| compound | space group | theory | result |
|---|---|---|---|
| intermetallic CoNi9Zn2 | P4/mmm, no. 123 | r2SCAN | hyperbolic window width 0.00 eV; average interband contribution to Im(ε) in the 800–2500 nm range 63 |
| La4NiTe (lanthanum nickel telluride) | P21/m, no. 11 | r2SCAN | net spin moment with SOC 0.00 μB per formula unit |
| Pd2HfTe3 | P21/m | r2SCAN+rVV10 | ρλ figure of merit along the worst transport axis 76.0 ×10⁻¹⁶ Ω m² |
| TaCrB4 (tantalum chromium boride) | P6/mmm, no. 191 | r2SCAN | Bader partial charge averaged over Ta sites 1.56 e; Bader partial charge averaged over Cr sites 1.11 e; Bader partial charge averaged over B sites -0.67 e |
| HgLaO2Br | P21/m, no. 11 | r2SCAN | electric field gradient (EFG) V_zz at lanthanum nuclei -18.7 ×10²¹ V/m²; EFG asymmetry parameter η at the La site 0.06; magnitude of C_Q(La) 93.2 MHz; position of the highest-frequency peak in the lanthanum NQR spectrum 20.0 MHz; electric field gradient (EFG) V_zz at bromine nuclei 9.87 ×10²¹ V/m²; EFG asymmetry parameter η at the Br site 0.36 |
| Ag3F4 (silver fluoride) | I4/mmm, no. 139 | r2SCAN | Drude plasma frequency 2.41 eV; Fermi-surface rms average of v_F 2.39 ×10⁵ m/s; λ × ρ_0 22.8 ×10⁻¹⁶ Ω m²; smallest principal plasma frequency 2.38 eV; maximum plasma energy ħω_p 2.46 eV; resistivity–mean free path product along the best axis 21.9 ×10⁻¹⁶ Ω m² |
| Na2PbRh2O6 (sodium lead rhodium oxide) | C2/m, no. 12 | r2SCAN | electron effective mass 0.75 m_0 |
| Y4InTe3 (yttrium indium telluride) | Cmmm, no. 65 | r2SCAN+rVV10 | shear modulus μ 32.2 GPa; Young modulus 82.0 GPa; Poisson's ratio σ 0.27; calculated density 6.03 g/cm³; hydrostatic bulk modulus 59.9 GPa; elastic anisotropy index Aᵁ 2.1 |
| Ca3Si2 (calcium silicide) | P4/mbm, no. 127 | r2SCAN | atomic volume 26 Å^3/atom |
| U2K5O4F9 | C2/c, no. 15 | r2SCAN | elastic stiffness C11 59.7 GPa; elastic stiffness C12 27.4 GPa; elastic stiffness C13 27.0 GPa; elastic stiffness C22 48.3 GPa; elastic stiffness C23 27.1 GPa; elastic stiffness C33 62.3 GPa |
| KBeMnS3 (potassium beryllium manganese sulfide) | Cmcm, no. 63 | r2SCAN | atomic volume 20 Å^3/atom |
| intermetallic NdMg12 | I4/mmm, no. 139 | r2SCAN | Nd 5d PDOS at E_F (states/eV/Nd atom) 1.17 |